Calculated properties

MgZnO2 (Pmc21) with 6.25% of the Mg sites occupied by Si (1.3×10²¹ cm⁻³) (ordered alloy, neutral dopants in a periodic supercell, undoped r2SCAN lattice parameters, without SOC) was studied in LAK on r2SCAN geometries (remark: the same calculation in HSE06 missed its lab check), where its calculated band gap change of the undoped host at the same electron concentration in a jellium background equals -0.028 eV, its optical bandgap increase of the undoped host with as many excess electrons in a homogeneous neutralizing background equals 1.556 eV, its electron effective mass from the plasma frequency (undoped host in jellium, same n) equals 0.595 m0 and its unscreened ωp of the jellium-compensated pristine host at equal electron concentration equals 2.48 eV. a bilayer of MoSiGeN4 (N-Si-N-Mo-N-Ge-N from the bottom) on MoSiGeN4 (N-Ge-N-Mo-N-Si-N from the bottom) with its upper layer shifted 5/6 of the cell's long diagonal from AbBcBbA AcCbCcA stacking (sites lettered from the bottom, anions in capitals, AbBcBbA BaAcAaB is at 1/3) was studied in r2SCAN+rVV10 (remark: not checked against measurements), where its E_rel (reference: AbBcBbA BaAcAaB stacking) equals 70.53 meV per unit cell and its distance from the top atomic plane of the lower layer to the bottom atomic plane of the upper layer equals 3.299 Å. Within rev-vdW-DF2, an ordered monolayer of the carboxylic acid C7H6O2 (R-COOH → RCOO* + H*, R = phenyl, H* on a surface anion) on adsorbate-free rutile-type SnO2(110) (surface density 2.33 molecules per nm², 1 in each cell) (remark: this kind of calculation missed its lab check; sensitive to the slab's thickness) is found to have a coating thickness t (highest atom of the surface before coating to highest atom of the monolayer, H ignored) of 5.3 Å. Within DD-r2SCAN, a pair made of fluorine replacing oxygen and a hydrogen interstitial in ordered Hf0.5Zr0.5O2 [Pc] (on the O sublattice with 1 Hf and 2 Zr neighbours, average bond length 2.11 Å, total magnetization 1 μB for q = -1 and 0 μB for q = -2) (remark: one charge is never the lowest (negative U); such values missed their lab check) is found to have a vertical electron photoionization energy of the defect in charge state -2 of 2.25 eV. Within r2SCAN on r2SCAN+rVV10 geometries, a C atom (bonded to O and W, and to N of the surface; one of 3 alike) of intact adsorbed W(CO)6 on clean β-Si3N4(0001) slab (adsorption density 0.67 nm⁻²) (remark: the surface is metastable, as it has a lower form; less sure, as electrons probably drifted into a level that the hole pulls down) is found to have a final-state Bader charge of C, including the core-hole charge of -0.09 e and an adsorbate's uptake of Bader electrons in response to core ionisation (overstates the charge transfer) of 0.83. Interstitial Ta in HfSiO4 [I41/amd] was studied in r2SCAN with HSE06 band edges (remark: a lower state may be missing; spin-orbit coupling matters here, and is left out; less sure for a partly filled d or f shell; an unsure finite-size correction; the host's gap may be too narrow), where its charge-state transition level (5+/4+) referenced to the VBM equals 2.18 eV, its charge-state transition level (5+/4+) under the CBM equals 5.06 eV, its charge-state transition level (4+/3+) referenced to the VBM equals 2.89 eV, its charge-state transition level (4+/3+) under the CBM equals 4.35 eV, its charge-state transition level (3+/2+) referenced to the VBM equals 3.79 eV and its charge-state transition level (3+/2+) under the CBM equals 3.46 eV. interstitial H in a-InGaZnO4 at a reduced density of 5.53 g/cm³ (N = 168 atoms, sample 7) was studied in HSE06 + transition-state theory with r2SCAN prefactors (remark: a learned potential made the glass; the activation energy is too high, to judge by measurements), where its log₁₀(D / cm² s⁻¹) in charge state +1 at 100 °C equals -16.3, its log₁₀(D / cm² s⁻¹) in charge state +1 at 200 °C equals -13.0, its log₁₀(D / cm² s⁻¹) in charge state +1 at 300 °C equals -11.0 and its log₁₀(D / cm² s⁻¹) in charge state +1 at 400 °C equals -9.5. Within PW6B95-D3(BJ) on a saddle from the learned potential OrbMol-v2, the gas-phase reaction Rh[MeC(NMe)2](CO)2 + Br → Rh(CH3NC(CH3)NCH2)(CO)2 + HBr (Me-amd: N,N'-dimethylacetamidinate) (remark: not checked against measurements; DFT didn't confirm this saddle) is found to have a ΔEel(TS) vs. isolated reactants for the S = 1/2 path of -43.8 kJ/mol. One impact of a neutral 5 eV O atom on monoclinic HfO2(-111) after fluorination to a coverage of 18.3 F/nm² (along the normal, straight-in line passing 1.14 Å from F (z = +1.0 Å) and 1.30 Å from Hf (z = −0.5 Å), z from the top, slab at 0 K) was studied in PBEsol molecular dynamics (remark: not checked against measurements; one trajectory, not a mean), where its maximum depth d_max of O below the topmost host atom (negative above it) equals -0.43 Å and its maximum kinetic energy of any recoiling slab atom equals 0.99 eV. An O atom (bonded to 1 H at 0.97 Å, 2 In at 2.30 to 2.32 Å and 1 Hf at 2.50 Å; bonded to the added H; 0.3 Å into the amorphous HfO2 from the interface) at interstitial H (charge +1; at the interface) in a stack of HfO2/In-terminated InP(001) was studied in PBEsol ΔSCF on HSE06 geometries (remark: atoms' shifts narrowly missed their lab check; one small model of the interface), where its XPS binding-energy shift of O 1s from the same atom's defect-free value equals 2.00 eV, its initial-state contribution to the O 1s core-level shift relative to the same atom without the defect equals 1.37 eV and its final-state contribution to the O 1s core-level shift relative to the same atom without the defect equals 0.63 eV. a nitrogen dangling bond with three Ga neighbours plus an added F atom, near the interface of Si3N4 grown on the polar faces of GaN (1.0 Å from the Si3N4/N-face GaN(000-1) interface (interface 2), on the GaN side) was studied in r²SCAN (remark: one site in one model; a lower structure may be missing; the passivant doesn't stay bonded at the defect; the defect moves or rebonds away from this site; a nearby site is lower; a lower state of another sort isn't counted; its depth differs with its charge; the same calculation in HSE06 missed its lab check), where its Et − Ev (0/-1), GaN equals 0.31 eV. Within HSE06-D3(BJ)//r2SCAN+rVV10, the etch step (*Ge)GeBr3 → *GeBr + GeBr2(g) (GeBr2 leaving) on Ge(111) with a monolayer of H (one on each outermost Ge atom) (1.25 nm² surface cell) (remark: r2SCAN+rVV10 missed its lab check on barriers) is found to have a ΔE‡ of 1.11 eV and an effective barrier (largest energy rise from an earlier to a later state along the pathway, including desorption) of 1.27 eV. Within r²SCAN, the 13 O atoms (those within 4 Å of the defect) at interstitial H (charge -1; as H on metal; nearest metals Zn at 1.7 Å, Ga at 1.7 Å, Zn at 2.5 Å, Ga at 2.9 Å and Ga at 3.1 Å) in amorphous gallium zinc oxide with an atomic Ga:Zn ratio of 5:1 (remark: not checked against measurements; a learned potential made the glass; usually not the lowest form at this charge; without the cell's charged background, about 0.2 eV higher per unit of positive charge) is found to have a mean O 1s binding energy shift in the initial-state approximation, relative to the same atoms without the defect of -0.18 eV. indium interstitial close to the amorphous Al2O3/amorphous InGaZn4O7 interface (4.5 Å into the amorphous Al2O3 from interface 2, bonded to 6 O at charge +3, bonded to 1 Al + 1 O at charge +1, Fermi level at the VBM of amorphous InGaZn4O7, against tetragonal In) was studied in HSE06 (remark: one site in one model; a hybrid's energy for a metal is a doubtful reference; not checked against measurements), where its formation energy of the defect with charge q = +3 equals -6.53 eV, its formation energy of the defect with charge q = +2 equals -2.87 eV and its formation energy of the defect with charge q = +1 equals -0.29 eV. an added Ag atom in a-W39Si23N38 (relaxed from the largest voids, site-averaged) was studied in RPBE on r2SCAN geometries (remark: the same calculation in r2SCAN missed its lab check; a learned potential made the glass; some hops end in hardly any well; single hops understate the barrier to diffusion), where its Em of the easiest single hop equals 1.81 eV. Cobalt replacing yttrium in C-type O3Y2 (charge -2, spin 1, on the Y site with 6 O at a mean 2.28 Å, about C1 symmetry, nucleus: Co with 3 O at 2.01 to 2.09 Å, part of the defect and with the most spin) was studied in HSE06, where its Voronoi spin population of the atom equals 2.129 electrons, its atomic s spin population ρs (PAW sphere) equals -0.014 electrons, its p-orbital spin population in the atom's PAW sphere equals 0.008 electrons and its d contribution to the site's PAW-sphere spin magnetisation equals 2.198 electrons. A loss peak (mostly the O-H stretch of OH bonded to Hf; the lower in wavenumber of 2 such) in the infrared difference spectrum (after less before, reacting groups only, field normal to the surface, 20 cm-1 line width) of the step O-HfCl(OH)2* + H2O → O-Hf(OH)3* + HCl (earlier: HfCl4 binds at O-H and loses Cl as HCl, then H2O replaces the grafted group's Cl with OH, releasing HCl (twice)) on α-cristobalite SiO2(101) with a single-silanol density of 4.9 nm⁻² (cell area 1.6 nm²) was studied in r2SCAN+rVV10 (remark: not checked against measurements; the product may have lower forms), where its per-cell reduction in infrared intensity IIR, from peak height as a single-line equivalent equals 3.4 km/mol. A pair made of carbon replacing aluminum and chlorine replacing oxygen in corundum (Al2O3) (charge +1, C1 symmetry, local vibrational mode: the 2nd highest of 3) was studied in r²SCAN (remark: its lab check passed, but had no case like this), where its harmonic wavenumber equals 1014 1/cm and its harmonic frequency with ¹³C substituted for ¹²C at the defect C atom equals 990 1/cm. Within PW6B95-D3(BJ)//ωB97X-D3(BJ), the reactant complex of the gas-phase oxidative addition Cu(acac) + SiH2Cl2 → Cu(SiH2Cl)(acac)Cl (singlet; acac: acetylacetonate) (remark: not checked against measurements) is found to have an enthalpy change from the free reactants at 298 K of -70.7 kJ/mol. Within r²SCAN, Cr replacing Zr at the metal-centered coherent twin boundary (cations on the twin plane), (111), in NZr [Fm-3m] is found to have a Bader charge of Cr at the site nearest the fault plane of 1.08 e, a distance between chromium and its closest atom, for Cr on the site nearest the fault plane of 2.182 Å, a Q_Bader(Cr), far from the fault of 1.51 e, a nearest-neighbor distance of Cr far from the fault of 2.198 Å and a relaxation volume far from the fault of -5.0 Å³. Within LAK on r2SCAN geometries, an O atom (bonded to 1 Ga and 3 Zn; 2.83 Å from the defect) at an O vacancy holding two H (charge +2; as one H on metal and a hydroxyl; the missing O was bonded to 1 Ga and 3 Zn; nearest metals Ga at 1.7 Å, Zn at 2.1 Å, Zn at 2.3 Å, Zn at 2.9 Å and Ga at 3.4 Å) in amorphous gallium zinc oxide with an atomic Ga:Zn ratio of 1:2 (remark: such values missed their lab check; a learned potential made the glass) is found to have a NQCC C_Q for ¹⁷O of 2.61 MHz. Within LAK with a full core hole on r2SCAN geometries, an O atom (neighbours Ga at 1.86 Å (which has 4 O), In at 2.11 Å (5 O), In at 2.11 Å (6 O); 2.78 Å from the defect) at an O vacancy (charge +2; the missing O was bonded to 3 In and 1 Ga; nearest metals In at 2.4 Å, Ga at 2.5 Å, In at 2.5 Å, In at 2.6 Å and Ga at 3.3 Å) in amorphous indium gallium oxide with an atomic In:Ga ratio of 2:1 (1 eV smearing, energy calibration from the experimental ZnO peak position) (remark: not checked against measurements; a learned potential made the glass; includes a lasting rearrangement of the glass) is found to have an O K-edge XANES peak height (absolute cross section, peak 1 of 4) of 1.00 Mb, a X-ray absorption cross-section σ at the 2nd of 4 O K-edge peaks of 0.70 Mb, an oxygen K-edge X-ray absorption cross section at peak 3 of 4 of 0.79 Mb and a cross section at the 4th of 4 maxima in the O K-edge XANES of 0.52 Mb. Within HSE06, a pair made of oxygen replacing carbon and sulfur replacing carbon in 4H-CSi [P63mc] (4H polytype, charge +1, spin 1/2, on the hexagonal site of C and the hexagonal site of C, about C1 symmetry, nucleus: Si with 3 C at 1.83 to 1.85 Å and 1 S at 2.18 Å, 3.05 Å from the atom with the most spin) (remark: probably depends on the cell's size; sensitive to the k-mesh) is found to have a Voronoi spin population of the atom of 0.062 electrons, an atomic s spin population ρs (PAW sphere) of 0.001 electrons, a p-orbital spin population in the atom's PAW sphere of 0.015 electrons and a d contribution to the site's PAW-sphere spin magnetisation of 0.007 electrons. Within harmonic transition-state theory on RPBE//rev-vdW-DF2, the splitting of adsorbed SiBr2I2 into adsorbed SiBrI2 and one bromine adatom on the silicon-terminated (210) face of HfSi (axis lengths b < c < a) (remark: it probably has a faster way to split) is found to have a lg(k_rev/s⁻¹) at 300 °C, site-normalised, unit coverages of 2.3 and a log10 of the reaction probability per incident gas molecule at 300 °C of 0.0.